## N vacancy near the Si₃N₄/GaN interface, polar faces of GaN, 1.4 Å deep in GaN, interface 1, Ga-face (0001) GaN/Si₃N₄
HISS results
remark: one site in one model; a metastable level in HSE06; the same calculation in HSE06 missed its lab check
(+3/+2) charge transition level above the VBM of GaN: 0.94 eV
(+2/+1) charge transition level above the VBM of GaN: 0.78 eV
(+1/0) charge transition level above the VBM of GaN: 3.54 eV